{"compound": "Ta₅Ru", "space_group": "C2/m", "system": "-1.5% (001) biaxial strain", "method": "PBEsol+DMFT", "largest screened d-shell local moment in the paramagnetic phase [Bohr magnetons]": 0.000, "largest unscreened (instantaneous) d-shell local moment [Bohr magnetons]": 1.507, "effective mass enhancement": 1.012}
{"compound": "Mn₃NiAl₄", "space_group": "Pmmm", "method": "PBEsol+DMFT", "largest screened d-shell local moment in the paramagnetic phase [Bohr magnetons]": 2.213, "largest unscreened (instantaneous) d-shell local moment [Bohr magnetons]": 2.696}
{"compound": "MnAu6Ag2", "space_group": "C2/m", "system": "+1.2% biaxial strain in the (100) plane", "method": "PBEsol+DMFT", "largest screened d-shell local moment in the paramagnetic phase [Bohr magnetons]": 3.939, "largest unscreened (instantaneous) d-shell local moment [Bohr magnetons]": 4.015}
{"compound": "Ge₂MnTe₄", "space_group": "R3̄m", "system": "+1% (0001) biaxial strain", "method": "PBEsol+DMFT", "largest screened d-shell local moment in the paramagnetic phase [Bohr magnetons]": 3.641, "largest unscreened (instantaneous) d-shell local moment [Bohr magnetons]": 3.786}
{"compound": "Co2Ni3Al3", "space_group": "Amm2", "method": "PBEsol+DMFT", "largest screened d-shell local moment in the paramagnetic phase [Bohr magnetons]": 0.727, "largest unscreened (instantaneous) d-shell local moment [Bohr magnetons]": 1.510, "effective mass enhancement": 2.007}
{"compound": "Y₅Ti₃N₈", "space_group": "R3̄m", "system": "fixed Y₅Zr₃N₈ cell", "method": "PBEsol+DMFT", "largest screened d-shell local moment in the paramagnetic phase [Bohr magnetons]": 0.139, "largest unscreened (instantaneous) d-shell local moment [Bohr magnetons]": 1.373, "effective mass enhancement": 1.182}
{"compound": "Fe₅Al₃", "space_group": "Im3̄m", "system": "-1% (001) biaxial strain", "method": "PBEsol+DMFT", "largest screened d-shell local moment in the paramagnetic phase [Bohr magnetons]": 2.088, "largest unscreened (instantaneous) d-shell local moment [Bohr magnetons]": 2.451}
{"compound": "CoNi2Pd", "space_group": "P4/mmm", "system": "on the lattice of CoPt2Pd", "method": "PBEsol+DMFT", "largest screened d-shell local moment in the paramagnetic phase [Bohr magnetons]": 1.759, "largest unscreened (instantaneous) d-shell local moment [Bohr magnetons]": 1.942}
{"compound": "MnFe₆Ge", "space_group": "P6̄m2", "system": "under uniaxial strain of +2.4% in the [112̄0] direction", "method": "PBEsol+DMFT", "largest screened d-shell local moment in the paramagnetic phase [Bohr magnetons]": 3.100, "largest unscreened (instantaneous) d-shell local moment [Bohr magnetons]": 3.378}
{"compound": "V₄MnIr₅", "space_group": "P4/mmm", "method": "PBEsol+DMFT", "largest screened d-shell local moment in the paramagnetic phase [Bohr magnetons]": 1.792, "largest unscreened (instantaneous) d-shell local moment [Bohr magnetons]": 2.634, "effective mass enhancement": 1.768}
{"compound": "Ni₄Pt₃", "space_group": "Imm2", "method": "PBEsol+DMFT", "largest screened d-shell local moment in the paramagnetic phase [Bohr magnetons]": 0.380, "largest unscreened (instantaneous) d-shell local moment [Bohr magnetons]": 1.060, "effective mass enhancement": 1.829}
{"compound": "CuCr₅Se₈", "space_group": "F4̄3m", "system": "-2.4% (001) biaxial strain", "method": "PBEsol+DMFT", "largest screened d-shell local moment in the paramagnetic phase [Bohr magnetons]": 3.861, "largest unscreened (instantaneous) d-shell local moment [Bohr magnetons]": 4.021}
{"compound": "Sr₂RhCoSi₂", "space_group": "P4̄m2", "method": "PBEsol+DMFT", "largest screened d-shell local moment in the paramagnetic phase [Bohr magnetons]": 0.078, "largest unscreened (instantaneous) d-shell local moment [Bohr magnetons]": 1.367, "effective mass enhancement": 1.083}
{"compound": "FePtNi₄", "space_group": "Cmmm", "method": "PBEsol+DMFT", "largest screened d-shell local moment in the paramagnetic phase [Bohr magnetons]": 2.636, "largest unscreened (instantaneous) d-shell local moment [Bohr magnetons]": 2.837}
{"compound": "Ti₃MoB₄", "space_group": "R3̄m", "method": "PBEsol+DMFT", "largest screened d-shell local moment in the paramagnetic phase [Bohr magnetons]": 0.019, "largest unscreened (instantaneous) d-shell local moment [Bohr magnetons]": 1.698, "effective mass enhancement": 1.063}
{"compound": "La₂CrRu₃P₄", "space_group": "P4̄m2", "method": "PBEsol+DMFT", "largest screened d-shell local moment in the paramagnetic phase [Bohr magnetons]": 2.977, "largest unscreened (instantaneous) d-shell local moment [Bohr magnetons]": 3.365}
{"compound": "Sc₂MnCuSi₄", "space_group": "Amm2", "system": "+1.2% (001) biaxial strain", "method": "PBEsol+DMFT", "largest screened d-shell local moment in the paramagnetic phase [Bohr magnetons]": 0.455, "largest unscreened (instantaneous) d-shell local moment [Bohr magnetons]": 1.937, "effective mass enhancement": 1.256}
{"compound": "Sc2TiC2", "space_group": "C2/m", "method": "PBEsol+DMFT", "largest screened d-shell local moment in the paramagnetic phase [Bohr magnetons]": 0.036, "largest unscreened (instantaneous) d-shell local moment [Bohr magnetons]": 1.519, "effective mass enhancement": 1.050}
{"compound": "LaRhNiSnSb", "space_group": "P4/nmm", "system": "-2% biaxial strain in the (100) plane", "method": "PBEsol+DMFT", "largest screened d-shell local moment in the paramagnetic phase [Bohr magnetons]": 0.146, "largest unscreened (instantaneous) d-shell local moment [Bohr magnetons]": 1.173, "effective mass enhancement": 1.152}
{"compound": "Ti₂CoAl₅", "space_group": "P4/mmm", "system": "at 1.5 GPa", "method": "PBEsol+DMFT", "largest screened d-shell local moment in the paramagnetic phase [Bohr magnetons]": 0.476, "largest unscreened (instantaneous) d-shell local moment [Bohr magnetons]": 1.647, "effective mass enhancement": 1.433}
{"compound": "NiAuSn₆", "space_group": "R3̄", "method": "PBEsol+DMFT", "largest screened d-shell local moment in the paramagnetic phase [Bohr magnetons]": 0.023, "largest unscreened (instantaneous) d-shell local moment [Bohr magnetons]": 0.937, "effective mass enhancement": 1.028}
{"compound": "CaMn2O5", "space_group": "Pmmn", "system": "+3% uniaxial strain along [001]", "method": "PBEsol+DMFT", "largest screened d-shell local moment in the paramagnetic phase [Bohr magnetons]": 2.881, "largest unscreened (instantaneous) d-shell local moment [Bohr magnetons]": 3.094}
{"compound": "CaNi₂Sb₂O₄Se₂", "space_group": "I4/mmm", "system": "under uniaxial strain of +2.4% in the [110] direction", "method": "PBEsol+DMFT", "largest screened d-shell local moment in the paramagnetic phase [Bohr magnetons]": 0.121, "largest unscreened (instantaneous) d-shell local moment [Bohr magnetons]": 1.024, "effective mass enhancement": 1.360}
{"compound": "FePt₃Ni₄", "space_group": "Immm", "method": "PBEsol+DMFT", "largest screened d-shell local moment in the paramagnetic phase [Bohr magnetons]": 2.758, "largest unscreened (instantaneous) d-shell local moment [Bohr magnetons]": 2.932}